r2SCAN+rVV10 run on 4H-SiC(0001) with single-bilayer steps and hydrogen passivation everywhere but the reaction site, reaction SiH3Cl(g) → SiH3* + Cl* (dissociative adsorption) at two neighbouring atoms of a step's edge (bare C and bare C), cell cross-section 2.62 nm² parallel to the surface finished: zero-point vibrational contribution to ΔE_ads in the pre-reaction state = 0.02 eV, zero-point correction to ΔE_rxn, from the separated reactants to the product = 0.10 eV